Compound, Symmetry, observed, Theory, m_e* [mₑ]
α-SnS, Pnma, "electron mass 0.45 m_e (density-of-states, approximate)", r2SCAN+rVV10, 0.20
InVO4, C2/m, -, r2SCAN meta-GGA, 1.90
Sr3Ga2N4, Pnna, -, r2SCAN meta-GGA, 0.29
KCuSbBr6, C2, -, r2SCAN+rVV10, 7.80
RaPdF6, R-3m, -, r2SCAN meta-GGA, 3.00
FrYbCl3, Pm-3m, -, r2SCAN+rVV10, 0.35
Rb2SrThO4, P2/m, -, r2SCAN meta-GGA, 0.57
TmTiO3Cl, C2/m, -, r2SCAN meta-GGA, 5.80
PdCrGeO6, P42nm, -, r2SCAN meta-GGA, 13.00
KMoSbO6, Ima2, -, r2SCAN meta-GGA, 6.70
Rb2NbCl4F2, C2/m, -, r2SCAN+rVV10, 15.00
Rb3BAsP, Cc, -, r2SCAN+rVV10, 0.58
CuSbS2, Pnma, -, r2SCAN+rVV10, 0.54
CuCdAlS3, Cm, -, r2SCAN meta-GGA, 0.22
RbPmF4, Pnma, -, r2SCAN meta-GGA, 0.64
α-Ga4GeO8, -, -, r2SCAN meta-GGA, 0.29
C15H7FO2, P-1, -, r2SCAN+rVV10, 31.00
K3Pm3NpS8, R-3m, -, r2SCAN+rVV10, 4.10
Cs2Ag2PaTe4, C2/m, -, r2SCAN+rVV10, 5.50
RbBa3BiO6, R-3c, -, r2SCAN meta-GGA, 0.56
CuReF6, Cc, -, r2SCAN meta-GGA, 20.00
K2PdBr5, I4mm, -, r2SCAN+rVV10, 0.75
NaZnPuO5, C2/c, -, r2SCAN meta-GGA, 3.20
MgCdSe2, P3m1, -, r2SCAN+rVV10, 0.14